K$_2$SbF$_5$ [Cmcm] | r2SCAN meta-GGA (remark: has imaginary modes) | most imaginary phonon frequency -40 cm^-1 | frequency of the highest phonon mode 571 cm^-1 | highest long-wavelength LO phonon frequency ω$_{LO}$ 571 cm^-1
ordered Ba$_{1.5}$Ca$_{0.5}$GeO$_4$ [P-3m1] | r2SCAN meta-GGA (remark: has imaginary modes) | most imaginary phonon frequency -62 cm^-1 | frequency of the highest phonon mode 876 cm^-1 | highest long-wavelength LO phonon frequency ω$_{LO}$ 876 cm^-1
AuSb2O6 [P42/mnm] | r2SCAN meta-GGA (remark: has imaginary modes) | most imaginary phonon frequency -191 cm^-1
GaCr$_3$S$_5$ [P1] | r2SCAN meta-GGA (remark: has imaginary modes) | most imaginary phonon frequency -39 cm^-1 | frequency of the highest phonon mode 392 cm^-1 | highest long-wavelength LO phonon frequency ω$_{LO}$ 387 cm^-1